{"formula": "rutile TiO2 with 2 La for Ti and 1 O vacancy in 12 formula units", "case": "lowest arrangement found, stress-free, space group P1, the ideal rutile cell's axes a ≤ b, single domain at 0 K and fixed strain", "xc": "r2SCAN+rVV10 with PBEsol's Born charges and ε∞", "remark": "this method missed its lab check; the rutile cell is probably only metastable; the rutile cell is partly reconstructed; the rutile cell can't hold a distortion that may lower it; the cell is polar, so this may be a frozen ferroelectric's response; undoped rutile TiO2 comes out much too soft", "lowest principal static k-value": 39.0, "second-largest principal static dielectric constant": 40.8, "maximum static dielectric eigenvalue ε_max": 70.3}
{"formula": "TiO2:Sr,H (rutile, 1 Sr_Ti + 2 H_i in 8 f.u.)", "case": "stress-free monoclinic cell (Cm), most stable ordering examined, axes of the rutile prototype with a ≤ b, constant-strain values for one domain at 0 K", "xc": "r2SCAN+rVV10 with PBEsol's Born charges and ε∞", "remark": "this method missed its lab check; the rutile cell is partly reconstructed; functionals disagree on how polar it is; undoped rutile TiO2 comes out much too soft", "lowest principal static k-value": 15.9, "second-largest principal static dielectric constant": 35.5, "maximum static dielectric eigenvalue ε_max": 73.0}
{"formula": "B1 MgO with 4 substitutional Sr on the Mg sublattice per 16-formula-unit supercell", "case": "one quasi-random cell, stress-free, space group Cm, pseudocubic axes a ≤ b ≤ c, single domain at 0 K and fixed strain", "xc": "LDA", "remark": "the same calculation in r2SCAN+rVV10 missed its lab check; a very soft mode makes the permittivity uncertain along one axis; the cell is polar, so this may be a frozen ferroelectric's response; r2SCAN+rVV10 misses the rise in permittivity seen in real (Be,Mg)O films", "lowest principal static k-value": 22.0, "second-largest principal static dielectric constant": 39.0, "maximum static dielectric eigenvalue ε_max": 169}
{"formula": "rutile-structured TiO2 with Sc-for-Ti and F-for-O substitutions (1 and 1, respectively, per 8-f.u. supercell)", "case": "lowest-energy ordering found, stress-free Imm2 structure, ideal rutile setting with a ≤ b, clamped single-domain response at 0 K", "xc": "r2SCAN+rVV10 with PBEsol's Born charges and ε∞", "remark": "this method missed its lab check; undoped rutile TiO2 comes out much too soft", "lowest principal static k-value": 73.2, "second-largest principal static dielectric constant": 89.9, "maximum static dielectric eigenvalue ε_max": 138}
{"formula": "oxygen-deficient Al-doped rutile TiO2 (2 Ti-site Al and 1 O vacancy in 16 f.u.)", "case": "lowest-energy configuration found, (101) film under -1% biaxial strain, space group P1, ideal rutile axes, single domain, 0 K, constant strain", "xc": "LDA", "remark": "the same calculation in r2SCAN+rVV10 missed its lab check; the rutile cell can't hold a distortion that may lower it; functionals disagree over twofold along one direction; for one orientation of the dopants; the cell is polar, so this may be a frozen ferroelectric's response; undoped rutile TiO2 comes out much too soft", "lowest principal static k-value": 56.9, "second-largest principal static dielectric constant": 82.5, "maximum static dielectric eigenvalue ε_max": 278}
{"formula": "oxygen-deficient Pb-doped rutile TiO2 (2 Ti-site Pb and 2 O vacancies in 8 f.u.)", "case": "stress-free monoclinic cell (Cm), most stable ordering examined, axes of the rutile prototype with a ≤ b, constant-strain values for one domain at 0 K", "xc": "r2SCAN+rVV10 with PBEsol's Born charges and ε∞", "remark": "this method missed its lab check; the rutile cell is probably only metastable; the rutile cell is partly reconstructed; the cell is polar, so this may be a frozen ferroelectric's response; undoped rutile TiO2 comes out much too soft", "lowest principal static k-value": 37.3, "second-largest principal static dielectric constant": 54.7, "maximum static dielectric eigenvalue ε_max": 67.7}
{"formula": "perovskite-phase SrTiO3 with 2 gallium substituted for titanium and 1 oxygen vacancy for every 8 formula units", "case": "lowest arrangement found, stress-free, space group Pmm2, pseudocubic axes a ≤ b ≤ c, single domain at 0 K and fixed strain", "xc": "LDA", "remark": "the same calculation in r2SCAN+rVV10 missed its lab check; functionals disagree over twofold along one direction; the cell is polar, so this may be a frozen ferroelectric's response; omits the quantum motion that keeps real SrTiO3 non-polar", "lowest principal static k-value": 86.5, "second-largest principal static dielectric constant": 91.6, "maximum static dielectric eigenvalue ε_max": 215}
{"formula": "NdLuO3 with the perovskite structure", "case": "single-domain Pnma phase at 0 K, lattice fixed at its stress-free parameters, a ≤ b ≤ c in pseudocubic notation", "xc": "LDA", "lowest principal static k-value": 20.4, "second-largest principal static dielectric constant": 23.6, "maximum static dielectric eigenvalue ε_max": 26.8}
{"formula": "C-doped SrTiO3 perovskite (1 C replacing Ti per 8 f.u.)", "case": "stress-free, space group P1, pseudocubic axes a ≤ b ≤ c, single domain at 0 K and fixed strain", "xc": "LDA", "remark": "the same calculation in r2SCAN+rVV10 missed its lab check; the cell is polar, so this may be a frozen ferroelectric's response; omits the quantum motion that keeps real SrTiO3 non-polar", "lowest principal static k-value": 71.6, "second-largest principal static dielectric constant": 92.8, "maximum static dielectric eigenvalue ε_max": 113}
{"formula": "perovskite SrTiO3/SrZrO3 (001) superlattice", "case": "1 and 1 cation planes in turn, stress-free, space group Pc, pseudocubic axes a ≤ b, single domain at 0 K and fixed strain", "xc": "r2SCAN+rVV10 with PBEsol's Born charges and ε∞", "remark": "this method missed its lab check; the cell is polar, so this may be a frozen ferroelectric's response; omits the quantum motion that keeps real SrTiO3 non-polar", "lowest principal static k-value": 37.5, "second-largest principal static dielectric constant": 53.6, "maximum static dielectric eigenvalue ε_max": 54.2}
{"formula": "TiO2:Ga,H (rutile, 2 Ga_Ti + 2 H_i in 8 f.u.)", "case": "energetically most favorable arrangement found, no external stress, P1 space group, axes of the rutile parent cell with a ≤ b, single-domain fixed-cell response at 0 K", "xc": "PBEsol", "remark": "the same calculation in r2SCAN+rVV10 missed its lab check; undoped rutile TiO2 comes out much too soft", "lowest principal static k-value": 47.8, "second-largest principal static dielectric constant": 56.4, "maximum static dielectric eigenvalue ε_max": 101}
{"formula": "La/Sc co-doped CaTiO3 perovskite (2 La replacing Ca and 2 Sc replacing Ti per 8 f.u.)", "case": "constant-strain, single-domain values at 0 K for one stress-free quasirandom P1 structure, pseudocubic axes ordered a ≤ b ≤ c", "xc": "LDA", "remark": "the same calculation in r2SCAN+rVV10 missed its lab check; the perovskite cell's tilts and polarity may come from its cation order; a very soft mode makes the permittivity uncertain along one axis; functionals disagree on how polar it is; the cell is polar, so this may be a frozen ferroelectric's response; r2SCAN+rVV10 overestimates undoped CaTiO3's permittivity", "lowest principal static k-value": 65.3, "second-largest principal static dielectric constant": 114, "maximum static dielectric eigenvalue ε_max": 630}
{"formula": "(100)-oriented TiO2/SnO2 superlattice in the rutile structure", "case": "2 and 2 cation planes in turn, stress-free, space group Pc, the ideal rutile cell's axes, single domain at 0 K and fixed strain", "xc": "PBEsol", "remark": "the same calculation in r2SCAN+rVV10 missed its lab check; the cell is polar, so this may be a frozen ferroelectric's response; undoped rutile TiO2 comes out much too soft", "lowest principal static k-value": 21.8, "second-largest principal static dielectric constant": 31.1, "maximum static dielectric eigenvalue ε_max": 37.2}
{"formula": "rutile TiO2 with 1 Si for Ti in 8 formula units", "case": "(001) film at 0% biaxial strain, space group C2/m, the ideal rutile cell's axes a ≤ b, single domain at 0 K and fixed strain", "xc": "LDA", "remark": "the same calculation in r2SCAN+rVV10 missed its lab check; undoped rutile TiO2 comes out much too soft", "lowest principal static k-value": 77.3, "second-largest principal static dielectric constant": 83.6, "maximum static dielectric eigenvalue ε_max": 123}
{"formula": "perovskite SrTiO3 with 1 Ga for Ti and 1 Ta for Ti in 8 formula units", "case": "lowest arrangement found, stress-free, space group R3, pseudocubic axes a ≤ b ≤ c, single domain at 0 K and fixed strain", "xc": "r2SCAN+rVV10 with PBEsol's Born charges and ε∞", "remark": "this method missed its lab check; functionals disagree over twofold along one direction; functionals disagree on whether it's polar; the cell is polar, so this may be a frozen ferroelectric's response; omits the quantum motion that keeps real SrTiO3 non-polar", "lowest principal static k-value": 233, "second-largest principal static dielectric constant": 268, "maximum static dielectric eigenvalue ε_max": 268}
{"formula": "CaTiO3 (perovskite, 8 f.u.) with Y-for-Ti substitution (×1) and interstitial H (×1)", "case": "lowest-energy configuration found, zero stress, space group P1, pseudocubic axes a ≤ b ≤ c, single-domain response at 0 K and constant strain", "xc": "PBEsol", "remark": "the same calculation in r2SCAN+rVV10 missed its lab check; the cell is polar, so this may be a frozen ferroelectric's response; r2SCAN+rVV10 overestimates undoped CaTiO3's permittivity", "lowest principal static k-value": 34.0, "second-largest principal static dielectric constant": 53.9, "maximum static dielectric eigenvalue ε_max": 125}